Within LAK on r²SCAN geometries, a Zn atom (neighbours O at 1.90, 1.91, 2.04, 2.19 and 2.43 Å; nearest metal Zn at 2.58 Å; 2.49 Å from the defect) at interstitial H (charge +1; as a hydroxyl; nearest metals Zn at 2.4 Å, Zn at 2.5 Å, In at 2.5 Å, Ga at 2.7 Å and In at 2.7 Å) in amorphous In-Ga-Zn oxide (In:Ga:Zn = 2:1:3) (remark: such values missed their lab check; a learned potential made the glass; includes a lasting rearrangement of the glass) is found to have a nuclear quadrupole coupling constant C_Q of ⁶⁷Zn of 28.9 MHz and an asymmetry η<sub>Q</sub> of the quadrupole coupling tensor of 0.66.
A Sb substitutional next to a Te substitutional in diamond cubic silicon (space group Fd-3m) (charge 0, spin 1/2, about C3v symmetry, nucleus: Si with 4 Si at 2.34 to 2.36 Å, 5.75 Å from the atom with the most spin, mean of 3 alike) was studied in HSE06 (remark: the cell is far too small for this state; the isotropic part lacks core polarization), where its ²⁹Si principal hyperfine coupling constant (smallest in magnitude) equals -21.2 MHz, its intermediate-magnitude principal value of the ²⁹Si hyperfine tensor equals -21.4 MHz and its largest-magnitude principal component of A(²⁹Si) equals -22.3 MHz.
Ag on Hf's site in HfZrO4 (space group Pc) (polar orthorhombic phase, Hf and Zr in alternate (001) planes, charge +1, spin 1, about C1 symmetry, nucleus: O with 1 Ag at 2.06 Å, 1 Hf at 2.20 Å and 2 Zr at 2.20 to 2.34 Å, 2.52 Å from the atom with the most spin) was studied in HSE06 (remark: a lower, rearranged state exists), where its isotropic part of the ¹⁷O hyperfine tensor equals -11.2 MHz, its ¹⁷O anisotropic hfi parameter (A∥ − a)/2 equals -5.56 MHz, its quadrupolar coupling constant χ of oxygen-17 equals -5.32 MHz, its asymmetry of the EFG tensor equals 0.13, its spin density integrated over the atom's Voronoi cell equals 0.084 electrons and its spin-up minus spin-down s occupation in the atom's PAW sphere equals 0.003 electrons.
the reaction cyclo[C(CH3)(SiH)CHCHCHCH]* → cyclo[C(CH3)(Si)CHCHCHCH]* + H* on Si-terminated HfSi(210) (axes b < c < a) was studied in RPBE//rev-vdW-DF2, where its activation energy from the adsorbed reactant equals 0.64 eV.
Within PBEsol on r²SCAN geometries, Sb on C's site in TiC (space group Fm-3m) (remark: not checked against measurements) is found to have a heat of solution of antimony (references: bulk Sb, diamond-phase carbon) of 6.29 eV.
An In atom (bonded to 5 O at 2.08 to 2.34 Å) in a-InGaZnO (In:Ga:Zn = 1:4:1) (pristine, quenched model 4) was studied in LAK on r²SCAN geometries (remark: such values missed their lab check, which had only other elements; a learned potential made the glass), where its indium-115 quadrupolar coupling C_Q equals -256 MHz.
a single nickel atom on the (110) face of rhodium was studied in transition-state theory on RPBE with PBEsol's prefactor (remark: the same calculation in r2SCAN+rVV10 missed its lab check on barriers), where its single-path hopping rate in the most favorable direction at 25 °C equals 46000 s⁻¹, its single-path hopping rate in the most favorable direction at 100 °C equals 1.6e+06 s⁻¹, its single-path hopping rate in the most favorable direction at 250 °C equals 9e+07 s⁻¹ and its single-path hopping rate in the most favorable direction at 400 °C equals 8.4e+08 s⁻¹.
Within PBEsol on rescaled r²SCAN geometries, a free-standing 0.82 nm diameter [001] nanowire of TiSi (space group Pnma) (18 atoms per repeat, as Ti9Si9, 300 K, current along the wire) (remark: not checked against measurements; very sensitive to the Fermi level) is found to have a σ/σ<sub>bulk</sub> (same constant τ) of 0.550.
Within HSE06, a substitutional Nb impurity at the Zn site in ordered Mg<sub>0.125</sub>Zn<sub>0.875</sub>Se (space group F-43m) (atomically ordered alloy, substitution at the 4b Wyckoff site, 4 neighbouring Se atoms, average site–Se distance 2.47 Å) is found to have a PL FWHM (300 K, electron capture, initial charge +2) of 0.30 eV.
Within ωB97X-D3(BJ), the BCl(CH<sub>3</sub>)<sub>2</sub> + HCl → BCl<sub>2</sub>CH<sub>3</sub> + CH<sub>4</sub> protolysis transition state in the gas phase (on the singlet potential energy surface) is found to have a d(B–C) of the breaking bond of 1.72 Å, a Mayer bond order for the B-C bond being cleaved of 0.81, a d(H–Cl) of the breaking bond of 1.54 Å, a Mayer bond order for the H-Cl bond being cleaved of 0.47, a B-Cl distance (forming bond) of 2.16 Å and a Mayer bond index for the forming B-Cl bond of 0.63.
Within LAK with a full core hole on r²SCAN geometries, an O atom (neighbours Zn at 1.97 Å (which has 4 O), In at 2.07 Å (5 O), Zn at 2.08 Å (5 O)) in a-InZnO (In:Zn = 1:5) (quenched structure 6, no defects, broadening of 1 eV, energy axis shifted so the ZnO peak matches experiment) (remark: such values missed their lab check; a learned potential made the glass) is found to have an oxygen K-edge XAS onset (0.25 Mb cross-section threshold) of 531.12 eV, a normalized first moment of the O K-edge XAS spectrum over 528–548 eV of 538.07 eV, an O K-edge XANES peak energy (peak 1 of 3) of 533.6 eV, an O K-edge absorption peak energy (2nd of 3 peaks) of 538.0 eV and an O K-edge absorption peak energy (3rd of 3 peaks) of 546.4 eV.
Within RPBE, near-interface trivalent germanium (two Ge back bonds, one O back bond), HfO<sub>2</sub> on Ge(001) (0.4 Å into the Ge from interface 2, the lower (001) face of Ge against HfO2, total charge 0, reaction: Ge• + H2O → Ge-OH + H) (remark: one path at one site in one model; the start was held apart, and is no minimum; the released atom ends up bonded, not free; may include a change elsewhere in the stack; the path dips below its start; not checked against measurements) is found to have a reaction energy, ΔE of 0.54 eV.
Within r²SCAN-D4/SMD//B3LYP-D4 with 12 explicit outer waters, the aqueous equilibrium [Ru(C10H13N2O8)(H2O)] ⇌ [Ru(C10H12N2O8)(H2O)]⁻ + H⁺ (ligand, in any protonation state: ethylenediaminetetraacetate) (remark: the same calculation in ωB97M-V/SMD missed its lab check; the method's mean absolute error on like measurements is 2.6 log units; a structure keeps a stray imaginary mode) is found to have an acid ionization constant (pK_a) at 25 °C of -0.6.
A substitutional Hf impurity at the Ce site in fluorite ceria was studied in HSE06, where its PL FWHM (300 K, electron capture, initial charge +3) equals 0.76 eV.
Within r2SCAN, an O atom (neighbours Zn at 1.99 Å (which has 4 O), Zn at 2.05 Å (4 O), Zn at 2.06 Å (4 O), In at 2.26 Å (5 O)) in a-InZnO (In:Zn = 1:1) (pristine, quenched model 6) (remark: not checked against measurements; a learned potential made the glass) is found to have an initial-state chemical shift of the O 1s binding energy from its mean in the defect-free film of 0.08 eV.
Within ωB97M-V/SMD//B3LYP-D4, the aqueous Si(OSiH<sub>3</sub>)F<sub>2</sub>-OSiH<sub>3</sub> + HF<sub>2</sub>⁻ reaction (Si–O cleavage, SiO<sub>2</sub> cluster model) (4 additional explicit water molecules, 1 M etchant, associative pathway, not the lowest path found) (remark: this method missed its lab check) is found to have an activation free energy at 25 °C (largest rise from the reactants or any earlier minimum) of 28.1 kJ mol⁻¹.
A freestanding [100]-oriented nanowire, 1.32 nm in diameter, of AlSc (space group Pm-3m) (24-atom Al<sub>12</sub>Sc<sub>12</sub> repeat unit) was studied in r2SCAN (remark: this method missed its lab check on elements' work functions; magnetic here, unlike the bulk, perhaps spuriously), where its workfunction ϕ equals 3.61 eV.
The reaction O-H* + Ti(NMe2)4 → O-Ti(NMe2)3* + HNMe2 (first ligand exchange) on 4H-SiC(0001), with one OH on each top Si atom (0.98 nm² cell) was studied in ωB97M-V//r²SCAN+rVV10 (remark: r2SCAN+rVV10 missed its lab check on barriers; on the hexagonally stacked one of this polytype's two terraces), where its E<sub>a</sub> from the adsorbed state equals 0.33 eV, its energy of the transition state above the separated reactants equals -0.49 eV and its reverse activation energy from the adsorbed products equals 0.35 eV.
Within HSE06, the As interstitial in B1 lead selenide (remark: a lower state may be missing; spin-orbit coupling matters here, and is left out; this method missed its lab check) is found to have a trap level E<sub>t</sub> − E<sub>v</sub> (+/−) of 0.41 eV and a trap depth E<sub>c</sub> − E<sub>t</sub> (+/−) of 0.31 eV.
An ordered monolayer of the thiol C11H24OS (R-SH → RS* + ½ H2, R = 11-hydroxyundecyl) on bare Au(111) surface (surface density 5.49 molecules per nm², 2 in each cell) was studied in optB88-vdW on rev-vdW-DF2 geometries (remark: not checked against measurements; noisy by about 0.05 eV; without the herringbone reconstruction), where its work function of the bare surface equals 5.49 eV.
Fd-3m Ge with [Zn_Ge] = 1.4×10²¹ cm⁻³ (3.12% of lattice sites) (neutral dopants in a periodic supercell, undoped r2SCAN lattice parameters, without SOC, CBM taken at L) was studied in LAK on r²SCAN geometries (remark: not checked against measurements), where its free holes per dopant equals 2.
Within r2SCAN, a Ge substitutional next to a native C interstitial in diamond (carbon) (lowest-energy configuration for each charge state) is found to have a charge-state -1 relaxation volume, Fermi level pinned to the valence band edge of 21.6 Å³, a ΔV<sub>rel</sub> (q = -1, E<sub>F</sub> = E<sub>C</sub>) of 20.8 Å³, a minimum dE_f/dε over defect orientations for biaxial tensile strain in the (001) plane, q = -1, E<sub>F</sub> at the VBM of -1300 meV/%, a (dE_f/dε_∥)_max over orientations, (001) biaxial strain, tension positive, q = -1, E<sub>F</sub> = E<sub>VBM</sub> of -657 meV/%, a dE_f/dε for uniaxial stress ∥ [110] (ε > 0 in tension, q = -1, E<sub>F</sub> = E<sub>VBM</sub>, min. over orientations) of -702 meV/% and a strain coefficient of the formation energy (tension positive) for uniaxial loading along [110] with free lateral relaxation, most positive over orientations, charge -1, Fermi level at E<sub>V</sub> of -272 meV/%.
Within LAK on r²SCAN geometries, beryllium-doped InAlP<sub>2</sub> (P-4m2) containing 3.4×10²⁰ cm⁻³ of substitutional Be_Al (3.12% of that sublattice) (ordered alloy, neutral dopants in a periodic supercell, undoped r2SCAN lattice parameters, without SOC) (remark: not checked against measurements) is found to have an Ω<sub>cell</sub> × rms hole–dopant matrix element M<sub>kk</sub>′ for k and k′ 0.48 Å⁻¹ apart at 0.17 eV from the band edge of 110 eV Å³.
The etch step (*Ge)(*GeH)GeCl2 + HCl(g) → (*Ge)GeCl3 + *GeH2 (HCl breaking the Ge-Ge chain bond; once the site has reacted with 1 HCl) on Ge(110), with one H on each top Ge atom (1.36 nm² cell) was studied in HSE06-D3(BJ)//r²SCAN+rVV10 (remark: not checked against measurements; other bonds change too), where its energy of the product state with respect to the non-interacting reactants equals 0.21 eV.